First-principles data

* two-atom system of uncharged Mg and W in free space, minimum-energy electronic state among those found: scalar-relativistic r²SCAN ΔE from the lowest to the next-lowest electronic configuration found at R = 0.25 Å 0.25 eV, ΔE from the lowest to the next-lowest electronic configuration found at R = 0.4 Å 0.61 eV, ΔE from the lowest to the next-lowest electronic configuration found at R = 0.45 Å 0.08 eV, ΔE from the lowest to the next-lowest electronic configuration found at R = 0.5 Å 0.03 eV, ΔE from the lowest to the next-lowest electronic configuration found at R = 0.7 Å 0.91 eV, ΔE from the lowest to the next-lowest electronic configuration found at R = 0.8 Å 0.51 eV
* two-atom system of uncharged Ti and Ag in free space, minimum-energy electronic state among those found: scalar-relativistic r²SCAN ΔE from the lowest to the next-lowest electronic configuration found at R = 0.4 Å 0.95 eV, ΔE from the lowest to the next-lowest electronic configuration found at R = 0.45 Å 0.28 eV, ΔE from the lowest to the next-lowest electronic configuration found at R = 0.5 Å 0.06 eV, ΔE from the lowest to the next-lowest electronic configuration found at R = 0.7 Å 0.68 eV, ΔE from the lowest to the next-lowest electronic configuration found at R = 0.9 Å 0.35 eV, ΔE from the lowest to the next-lowest electronic configuration found at R = 1 Å 0.35 eV
* two-atom system of uncharged Ca and Cd in free space, minimum-energy electronic state among those found: scalar-relativistic r²SCAN ΔE from the lowest to the next-lowest electronic configuration found at R = 1.6 Å 0.26 eV, ΔE from the lowest to the next-lowest electronic configuration found at R = 1.8 Å 0.01 eV, ΔE from the lowest to the next-lowest electronic configuration found at R = 2 Å 0.28 eV, ΔE from the lowest to the next-lowest electronic configuration found at R = 2.2 Å 0.47 eV, ΔE from the lowest to the next-lowest electronic configuration found at R = 2.4 Å 0.22 eV, ΔE from the lowest to the next-lowest electronic configuration found at R = 2.6 Å 0.04 eV
* two-atom system of uncharged B and V in free space, minimum-energy electronic state among those found: scalar-relativistic r²SCAN ΔE from the lowest to the next-lowest electronic configuration found at R = 1.3 Å 0.70 eV, ΔE from the lowest to the next-lowest electronic configuration found at R = 1.4 Å 0.79 eV, ΔE from the lowest to the next-lowest electronic configuration found at R = 1.5 Å 0.55 eV, ΔE from the lowest to the next-lowest electronic configuration found at R = 1.6 Å 0.03 eV
* two-atom system of uncharged Ga and Pb in free space, minimum-energy electronic state among those found: scalar-relativistic r²SCAN ΔE from the lowest to the next-lowest electronic configuration found at R = 0.35 Å 0.01 eV, ΔE from the lowest to the next-lowest electronic configuration found at R = 0.45 Å 0.61 eV, ΔE from the lowest to the next-lowest electronic configuration found at R = 0.5 Å 0.16 eV, ΔE from the lowest to the next-lowest electronic configuration found at R = 0.6 Å 0.74 eV, ΔE from the lowest to the next-lowest electronic configuration found at R = 1 Å 0.46 eV, ΔE from the lowest to the next-lowest electronic configuration found at R = 1.1 Å 0.54 eV
* two-atom system of uncharged Na and Sb in free space, minimum-energy electronic state among those found: scalar-relativistic r²SCAN ΔE from the lowest to the next-lowest electronic configuration found at R = 2.2 Å 0.19 eV, ΔE from the lowest to the next-lowest electronic configuration found at R = 2.4 Å 0.43 eV, ΔE from the lowest to the next-lowest electronic configuration found at R = 2.6 Å 0.59 eV
* an isolated pair of neutral Mg and Zn atoms, lowest electronic state found: scalar-relativistic r²SCAN ΔE from the lowest to the next-lowest electronic configuration found at R = 1.1 Å 0.01 eV, ΔE from the lowest to the next-lowest electronic configuration found at R = 1.2 Å 0.24 eV, ΔE from the lowest to the next-lowest electronic configuration found at R = 1.3 Å 0.45 eV, ΔE from the lowest to the next-lowest electronic configuration found at R = 1.4 Å 0.64 eV, ΔE from the lowest to the next-lowest electronic configuration found at R = 1.5 Å 0.52 eV, ΔE from the lowest to the next-lowest electronic configuration found at R = 1.6 Å 0.34 eV
* two-atom system of uncharged Co and Kr in free space, minimum-energy electronic state among those found: scalar-relativistic r²SCAN ΔE from the lowest to the next-lowest electronic configuration found at R = 2.6 Å 0.05 eV, ΔE from the lowest to the next-lowest electronic configuration found at R = 2.8 Å 0.05 eV
* an isolated pair of neutral Ca and Mo atoms, lowest electronic state found: scalar-relativistic r²SCAN ΔE from the lowest to the next-lowest electronic configuration found at R = 2 Å 0.27 eV, ΔE from the lowest to the next-lowest electronic configuration found at R = 2.2 Å 0.45 eV, ΔE from the lowest to the next-lowest electronic configuration found at R = 2.4 Å 0.29 eV, ΔE from the lowest to the next-lowest electronic configuration found at R = 2.6 Å 0.05 eV, ΔE from the lowest to the next-lowest electronic configuration found at R = 2.8 Å 0.44 eV
* two-atom system of uncharged C and Re in free space, minimum-energy electronic state among those found: scalar-relativistic r²SCAN ΔE from the lowest to the next-lowest electronic configuration found at R = 0.2 Å 0.89 eV, ΔE from the lowest to the next-lowest electronic configuration found at R = 0.25 Å 0.98 eV, ΔE from the lowest to the next-lowest electronic configuration found at R = 0.8 Å 0.28 eV, ΔE from the lowest to the next-lowest electronic configuration found at R = 0.9 Å 0.53 eV, ΔE from the lowest to the next-lowest electronic configuration found at R = 1 Å 0.19 eV, ΔE from the lowest to the next-lowest electronic configuration found at R = 1.1 Å 0.72 eV
* two-atom system of uncharged Mg and Ni in free space, minimum-energy electronic state among those found: scalar-relativistic r²SCAN ΔE from the lowest to the next-lowest electronic configuration found at R = 2 Å 0.44 eV, ΔE from the lowest to the next-lowest electronic configuration found at R = 2.2 Å 0.34 eV
* an isolated pair of neutral B and Xe atoms, lowest electronic state found: scalar-relativistic r²SCAN ΔE from the lowest to the next-lowest electronic configuration found at R = 0.15 Å 0.58 eV, ΔE from the lowest to the next-lowest electronic configuration found at R = 0.35 Å 0.53 eV, ΔE from the lowest to the next-lowest electronic configuration found at R = 0.7 Å 0.39 eV, ΔE from the lowest to the next-lowest electronic configuration found at R = 0.8 Å 0.84 eV, ΔE from the lowest to the next-lowest electronic configuration found at R = 1.1 Å 0.62 eV, ΔE from the lowest to the next-lowest electronic configuration found at R = 1.2 Å 0.46 eV
* two-atom system of uncharged Al and Y in free space, minimum-energy electronic state among those found: scalar-relativistic r²SCAN ΔE from the lowest to the next-lowest electronic configuration found at R = 1.2 Å 0.42 eV, ΔE from the lowest to the next-lowest electronic configuration found at R = 1.3 Å 0.79 eV, ΔE from the lowest to the next-lowest electronic configuration found at R = 1.4 Å 0.91 eV, ΔE from the lowest to the next-lowest electronic configuration found at R = 1.5 Å 0.87 eV, ΔE from the lowest to the next-lowest electronic configuration found at R = 1.6 Å 0.73 eV, ΔE from the lowest to the next-lowest electronic configuration found at R = 1.8 Å 0.32 eV
* an isolated pair of neutral Be and Cs atoms, lowest electronic state found: scalar-relativistic r²SCAN ΔE from the lowest to the next-lowest electronic configuration found at R = 0.7 Å 0.96 eV, ΔE from the lowest to the next-lowest electronic configuration found at R = 1.6 Å 0.98 eV, ΔE from the lowest to the next-lowest electronic configuration found at R = 1.8 Å 0.74 eV, ΔE from the lowest to the next-lowest electronic configuration found at R = 2 Å 0.31 eV, ΔE from the lowest to the next-lowest electronic configuration found at R = 2.2 Å 0.19 eV, ΔE from the lowest to the next-lowest electronic configuration found at R = 2.4 Å 0.63 eV
* two-atom system of uncharged Cl and Ca in free space, minimum-energy electronic state among those found: scalar-relativistic r²SCAN ΔE from the lowest to the next-lowest electronic configuration found at R = 1.2 Å 0.36 eV, ΔE from the lowest to the next-lowest electronic configuration found at R = 1.3 Å 0.89 eV
* an isolated pair of neutral O atoms, lowest electronic state found: scalar-relativistic r²SCAN ΔE from the lowest to the next-lowest electronic configuration found at R = 0.25 Å 0.50 eV, ΔE from the lowest to the next-lowest electronic configuration found at R = 0.3 Å 0.51 eV, ΔE from the lowest to the next-lowest electronic configuration found at R = 0.35 Å 0.27 eV, ΔE from the lowest to the next-lowest electronic configuration found at R = 0.4 Å 0.21 eV, ΔE from the lowest to the next-lowest electronic configuration found at R = 0.45 Å 0.16 eV, ΔE from the lowest to the next-lowest electronic configuration found at R = 0.5 Å 0.09 eV
* two-atom system of uncharged Sb and Ta in free space, minimum-energy electronic state among those found: scalar-relativistic r²SCAN ΔE from the lowest to the next-lowest electronic configuration found at R = 0.4 Å 0.01 eV, ΔE from the lowest to the next-lowest electronic configuration found at R = 0.45 Å 0.98 eV, ΔE from the lowest to the next-lowest electronic configuration found at R = 1 Å 0.90 eV, ΔE from the lowest to the next-lowest electronic configuration found at R = 1.1 Å 0.10 eV, ΔE from the lowest to the next-lowest electronic configuration found at R = 1.2 Å 0.26 eV, ΔE from the lowest to the next-lowest electronic configuration found at R = 1.3 Å 0.17 eV
* an isolated pair of neutral P and Y atoms, lowest electronic state found: scalar-relativistic r²SCAN ΔE from the lowest to the next-lowest electronic configuration found at R = 1.3 Å 0.36 eV, ΔE from the lowest to the next-lowest electronic configuration found at R = 1.5 Å 0.59 eV, ΔE from the lowest to the next-lowest electronic configuration found at R = 1.8 Å 0.14 eV, ΔE from the lowest to the next-lowest electronic configuration found at R = 2 Å 0.48 eV, ΔE from the lowest to the next-lowest electronic configuration found at R = 2.2 Å 0.57 eV
* two-atom system of uncharged Sc and La in free space, minimum-energy electronic state among those found: scalar-relativistic r²SCAN ΔE from the lowest to the next-lowest electronic configuration found at R = 2.2 Å 0.11 eV, ΔE from the lowest to the next-lowest electronic configuration found at R = 2.4 Å 0.08 eV
* two-atom system of uncharged V and Sr in free space, minimum-energy electronic state among those found: scalar-relativistic r²SCAN ΔE from the lowest to the next-lowest electronic configuration found at R = 0.3 Å 0.22 eV, ΔE from the lowest to the next-lowest electronic configuration found at R = 0.35 Å 0.07 eV, ΔE from the lowest to the next-lowest electronic configuration found at R = 0.4 Å 0.50 eV, ΔE from the lowest to the next-lowest electronic configuration found at R = 0.45 Å 0.96 eV, ΔE from the lowest to the next-lowest electronic configuration found at R = 0.5 Å 0.08 eV, ΔE from the lowest to the next-lowest electronic configuration found at R = 0.6 Å 0.17 eV
* an isolated pair of neutral Si and Ru atoms, lowest electronic state found: scalar-relativistic r²SCAN ΔE from the lowest to the next-lowest electronic configuration found at R = 0.8 Å 0.62 eV, ΔE from the lowest to the next-lowest electronic configuration found at R = 0.9 Å 0.54 eV, ΔE from the lowest to the next-lowest electronic configuration found at R = 1 Å 0.52 eV, ΔE from the lowest to the next-lowest electronic configuration found at R = 1.3 Å 0.87 eV, ΔE from the lowest to the next-lowest electronic configuration found at R = 1.4 Å 0.16 eV, ΔE from the lowest to the next-lowest electronic configuration found at R = 1.5 Å 0.21 eV
* two-atom system of uncharged Cr and Ba in free space, minimum-energy electronic state among those found: scalar-relativistic r²SCAN ΔE from the lowest to the next-lowest electronic configuration found at R = 0.4 Å 0.99 eV, ΔE from the lowest to the next-lowest electronic configuration found at R = 0.8 Å 0.71 eV, ΔE from the lowest to the next-lowest electronic configuration found at R = 1.1 Å 0.54 eV, ΔE from the lowest to the next-lowest electronic configuration found at R = 1.2 Å 0.40 eV, ΔE from the lowest to the next-lowest electronic configuration found at R = 1.3 Å 0.13 eV, ΔE from the lowest to the next-lowest electronic configuration found at R = 1.4 Å 0.43 eV
* an isolated pair of neutral Na and In atoms, lowest electronic state found: scalar-relativistic r²SCAN ΔE from the lowest to the next-lowest electronic configuration found at R = 2.2 Å 0.32 eV, ΔE from the lowest to the next-lowest electronic configuration found at R = 2.4 Å 0.39 eV, ΔE from the lowest to the next-lowest electronic configuration found at R = 2.6 Å 0.22 eV
* two-atom system of uncharged Li and V in free space, minimum-energy electronic state among those found: scalar-relativistic r²SCAN ΔE from the lowest to the next-lowest electronic configuration found at R = 1.1 Å 0.02 eV, ΔE from the lowest to the next-lowest electronic configuration found at R = 1.2 Å 0.17 eV, ΔE from the lowest to the next-lowest electronic configuration found at R = 1.3 Å 0.12 eV, ΔE from the lowest to the next-lowest electronic configuration found at R = 1.4 Å 0.39 eV, ΔE from the lowest to the next-lowest electronic configuration found at R = 1.5 Å 0.32 eV, ΔE from the lowest to the next-lowest electronic configuration found at R = 1.6 Å 0.21 eV